Simulation summary

According to PBEsol, the band of the O-H stretch of hydrogen-bonded OH bonded to Hf (one mode per cell) at the reacting site before the step O-Hf(C5H5)(OH)2* + H2O → O-Hf(OH)3* + CpH (earlier: HfCp(NMe2)3 binds at O-H and loses NMe2 as HNMe2, then H2O replaces the grafted group's NMe2 with OH, releasing HNMe2 (twice)) on (101)-oriented alpha-cristobalite SiO₂ with 4.9 Q3 Si-OH surface sites per nm² (1.6 nm² cell) (remark: not checked against measurements) has an IR band intensity per simulation cell (electric field along the surface normal) of 150 km/mol.